Computed values

Q: What does optB86b-vdW give for antifluorite Na2S [Fm-3m]?
A: The effective isotropic shear modulus μ is 18.5 GPa, the orientation-averaged Young's modulus is 45.9 GPa, the isotropic Poisson ratio ν is 0.241, the second-order elastic constant C11 is 55.0 GPa, the second-order elastic constant C12 is 16.7 GPa and the second-order elastic constant C13 is 16.7 GPa.
Measurements on it find a C11 of 81.4 GPa (antifluorite) and a C12 of 33.4 GPa (antifluorite).